Calculated properties

| compound | symmetry | case | functional | remark | surface energy γ [J m⁻²] |
|---|---|---|---|---|---|
| (001)-oriented Sb$_{4}$O$_{4}$BrF$_{3}$ surface | P2$_{1}$/m, no. 11 | - | r2SCAN+rVV10 | - | 0.15 |
| ZnGa2ZrN4 | I-42m | (110) surface | r2SCAN meta-GGA | - | 1.71 |
| (10-10)-oriented Ta$_{2}$HfBa$_{3}$Se$_{9}$ surface | P6$_{3}$/mmc, no. 194 | - | r2SCAN+U | - | 0.36 |
| VRh3 | Pm-3m | (111) surface | r2SCAN meta-GGA | - | 2.47 |
| La2Pd3Si5 | Ibam | (021) surface | r2SCAN meta-GGA | - | 1.25 |
| (11-1)-oriented TaCuO$_{3}$ surface | C2/m, no. 12 | - | r2SCAN+U | - | 0.79 |
| (110)-oriented PbHgSc surface | F-43m, no. 216 | - | r2SCAN meta-GGA | - | 0.27 |
| (0001)-oriented GaCo surface | P-31m, no. 162 | - | r2SCAN meta-GGA | - | 1.69 |
| (001)-oriented Nb$_{2}$Ba$_{3}$O$_{7}$ surface | I4/mmm, no. 139 | - | r2SCAN meta-GGA | - | 0.51 |
| (021)-oriented Be$_{2}$NiCo surface | Pmc2$_{1}$, no. 26 | - | r2SCAN meta-GGA | - | 2.46 |
| (311)-oriented Sn$_{2}$Pt$_{6}$B surface | Fm-3m, no. 225 | - | r2SCAN meta-GGA | - | 0.63 |
| Pt2TiO4 | I41/amd | (001) surface | r2SCAN+U | may be polar | 1.81 |
| (130)-oriented CdPrRbSe$_{3}$ surface | Cmcm, no. 63 | - | r2SCAN+rVV10 | - | 0.44 |
| (11-20)-oriented InMg$_{2}$SbTe$_{2}$ surface | P3m1, no. 156 | - | r2SCAN+rVV10 | - | 0.51 |
| (110)-oriented Be$_{2}$SeS surface | I-42d, no. 122 | - | r2SCAN meta-GGA | - | 0.62 |
| (100)-oriented Ti$_{7}$Hf$_{3}$O$_{20}$ surface | P2/c, no. 13 | - | r2SCAN meta-GGA | - | 1.40 |